Within r²SCAN, Fe replacing Mo (site 3 of 3) in TaMo₃Se₈ (Pm, monoclinic) (1 out of 6) is found to have a density of states within about 0.4 eV of the Fermi energy of 0.144 states/eV per atom.

Within AM05, CrPt2Pd (P4/mmm) is found to have a density of states within about 0.4 eV of the Fermi energy of 1.150 states/eV per atom, a spin polarisation near the Fermi level of 57.23 % and a maximum site-projected spin moment of 2.583 μB.

Within HSE06, Cl substituting for C (site 1 of 2) in Ti5C4O (R-3m) (1 in 16) is found to have a density of states within about 0.4 eV of the Fermi energy of 0.207 states/eV per atom.

Re substituting for Mo in MoSi2 (Pnma) (12.5% Re) was studied in r²SCAN, where its density of states within about 0.4 eV of the Fermi energy equals 0.114 states/eV per atom.

Within r²SCAN, YZrN2 (R-3m) is found to have a density of states within about 0.4 eV of the Fermi energy of 0.218 states/eV per atom.

Ge replacing Al in InAlTe₃ (R3m, rhombohedral) (1 out of 7) was studied in HSE06, where its density of states within about 0.4 eV of the Fermi energy equals 0.239 states/eV per atom.

V3Ru5 (Pbam) was studied in OFR2, where its density of states within about 0.4 eV of the Fermi energy equals 0.568 states/eV per atom.

A neutral Ag vacancy in Au₅Ag (P4/mmm, tetragonal) (simulation box of 24 atoms) was studied in r²SCAN, where its density of states within about 0.4 eV of the Fermi energy equals 0.287 states/eV per atom.

Within HSE06, a neutral Ta vacancy (next to 3 Al, 12 Cr and 1 Ta) in HfTa₂Cr₈Al (P3m1, trigonal) (simulation box of 36 atoms) is found to have a density of states within about 0.4 eV of the Fermi energy of 0.610 states/eV per atom.

A neutral Hf-on-Zr antisite in Hf3ZrNb2N6 (P-6m2) (48-atom cell) was studied in r²SCAN+SOC, where its density of states within about 0.4 eV of the Fermi energy equals 0.325 states/eV per atom.

Sr₂Pt₃AuGe₄ (P-4m2, tetragonal) was studied in PBEsol, where its density of states within about 0.4 eV of the Fermi energy equals 0.439 states/eV per atom.

Ag replacing Mg in MgSc₃Ru₂ (P4/mmm, tetragonal) (11.1% Ag doping) was studied in OFR2, where its density of states within about 0.4 eV of the Fermi energy equals 0.600 states/eV per atom.

A neutral P vacancy in LaVNiP₂ (I-4m2, tetragonal) (simulation box of 25 atoms) was studied in r²SCAN, where its density of states within about 0.4 eV of the Fermi energy equals 0.536 states/eV per atom, its spin polarisation near the Fermi level equals 22.47 %, its net μ_spin per cell equals 10.45 μB and its maximum site-projected spin moment equals 2.024 μB.

Within BEEF-vdW, Fe₆Ga₂Al (C2/m, monoclinic) is found to have a density of states within about 0.4 eV of the Fermi energy of 0.639 states/eV per atom, a spin polarisation near the Fermi level of -34.87 % and a maximum site-projected spin moment of 2.395 μB.

Ir replacing Hf in Co₂HfSi₂ (I4/mmm, tetragonal) (1 out of 5) was studied in HSE12, where its density of states within about 0.4 eV of the Fermi energy equals 0.276 states/eV per atom.

Within r²SCAN, In replacing Zn in W₂Rh₉Zn (P4/mmm, tetragonal) (1 out of 4) is found to have a density of states within about 0.4 eV of the Fermi energy of 0.697 states/eV per atom.

Within PBEsol, neutral antisite Nb on the Sn sublattice (next to 1 Hf, 4 Nb and 4 Zr) in HfZrNb₂Sn₂ (I4mm, tetragonal) (simulation box of 30 atoms) is found to have a density of states within about 0.4 eV of the Fermi energy of 0.644 states/eV per atom.

Within mBEEF, NbRuSi (P-62m, hexagonal) is found to have a density of states within about 0.4 eV of the Fermi energy of 0.639 states/eV per atom.

Pt replacing Pd in PdAl₂ (Fm-3m, cubic) (25% Pt doping) was studied in SCAN (remark: doubtful), where its density of states within about 0.4 eV of the Fermi energy equals 0.313 states/eV per atom.

A neutral Mn vacancy (next to 7 Ni and 5 Pd) in Mn₂FePd₃Ni₆ (Amm2, orthorhombic) (simulation box of 24 atoms) was studied in PBEsol, where its density of states within about 0.4 eV of the Fermi energy equals 1.062 states/eV per atom, its spin polarisation near the Fermi level equals -18.53 %, its net μ_spin per cell equals 25.42 μB and its maximum site-projected spin moment equals 3.432 μB.

Li replacing Ag in Ba₂AgZn₃ (Fmmm, orthorhombic) (1 out of 4) was studied in PBEsol, where its density of states within about 0.4 eV of the Fermi energy equals 0.725 states/eV per atom.

Within r²SCAN+D3(BJ), Si replacing Mo in MoAl₅ (C2/c, monoclinic) (1 out of 6) is found to have a density of states within about 0.4 eV of the Fermi energy of 0.324 states/eV per atom.

Within HISS, In replacing Al (site 2 of 2) in NbPt₁₂Al₃ (P4/mmm, tetragonal) (1 out of 6) is found to have a density of states within about 0.4 eV of the Fermi energy of 0.339 states/eV per atom.

Within HSE06, La3P2S (P-3m1) (remark: doubtful) is found to have a density of states within about 0.4 eV of the Fermi energy of 0.270 states/eV per atom.

Within HSE06, N substituting for O (next to 2 Ti and 1 W) in WTiO4 (I-4m2) (25% N) is found to have a density of states within about 0.4 eV of the Fermi energy of 0.310 states/eV per atom.

Within HSE06, Rh₇Ga (Fm-3m, cubic) is found to have a density of states within about 0.4 eV of the Fermi energy of 0.661 states/eV per atom.

Within AM05, Ta replacing Nb (next to 2 Mo, 4 Nb and 2 W) in Nb₂WMo₄ (Fmm2, orthorhombic) (12.5% Ta doping) is found to have a density of states within about 0.4 eV of the Fermi energy of 0.592 states/eV per atom.

A neutral Ir vacancy in IrRhCuSi (F-43m, cubic) (simulation box of 32 atoms) was studied in r²SCAN+SOC, where its density of states within about 0.4 eV of the Fermi energy equals 0.423 states/eV per atom.

Within r²SCAN+rVV10, a neutral Se vacancy (next to 3 Mo) in TiMo3Se2Te6 (P3m1) (36-atom cell) is found to have a density of states within about 0.4 eV of the Fermi energy of 0.346 states/eV per atom.

Within r²SCAN, a neutral La vacancy in La₂Rh₃PtP₄ (C222, orthorhombic) (simulation box of 30 atoms) is found to have a density of states within about 0.4 eV of the Fermi energy of 0.509 states/eV per atom.

Ba₂MoW₅Se₆ (Pm, monoclinic) was studied in optPBE-vdW (remark: doubtful), where its density of states within about 0.4 eV of the Fermi energy equals 0.409 states/eV per atom.

Pb replacing Cu in rhombohedral perovskite LaCuO₃ (1 out of 8) was studied in r²SCAN+SOC, where its density of states within about 0.4 eV of the Fermi energy equals 0.262 states/eV per atom.